rhombohedral Cu₄CaAs₂ [R3̄m], shear strain of +1.2% between the [112̄0] and [11̄00] directions by PET-OMat-S (machine-learned potential) -> elastic strain energy 0.317 meV atom⁻¹, σ_shear 0.526 GPa
orthorhombic MgPb₂Se₃ [Immm], +2% biaxial strain parallel to (001) by MACE-MPA-0 (machine-learned potential) -> elastic strain energy 5.124 meV atom⁻¹, average in-plane stress (σ_xx + σ_yy)/2 (tensile > 0) 1.479 GPa
orthorhombic AlIn₃ScN₅ [Imm2], +2% biaxial strain parallel to (001) by MACE-MPA-0 (machine-learned potential) -> elastic strain energy 4.233 meV atom⁻¹, average in-plane stress (σ_xx + σ_yy)/2 (tensile > 0) 2.257 GPa
trigonal Ti₆O [P3̄1m], -3.6% (112̄0) biaxial strain, out-of-plane dimension fixed by r²SCAN (remark: doubtful) -> elastic strain energy 44.49 meV atom⁻¹
trigonal Zn₃Hg₃SSe₅ [P3m1], +3.6% (0001) biaxial strain, out-of-plane dimension fixed by r²SCAN -> elastic strain energy 23.44 meV atom⁻¹, average in-plane stress (σ_xx + σ_yy)/2 (tensile > 0) 3.838 GPa
trigonal Ti₃Sr₂BaO₉ [P3̄m1], +0.8% biaxial strain parallel to (0001) by SevenNet-l3i5 (machine-learned potential) -> elastic strain energy 1.635 meV atom⁻¹, average in-plane stress (σ_xx + σ_yy)/2 (tensile > 0) 2.610 GPa
Sc4ZrNi5 [P4/mmm], +4.5% shear strain between [001] and [100] by PET-MAD-S 1.6 (machine-learned potential) -> elastic strain energy 3.579 meV atom⁻¹, σ_shear 1.666 GPa
FeCoPd6 [P4/mmm], -2.25% biaxial strain in the (001) plane, other dimensions held by GGA-PBEsol -> elastic strain energy 20.39 meV atom⁻¹, average in-plane stress (σ_xx + σ_yy)/2 (tensile > 0) -11.15 GPa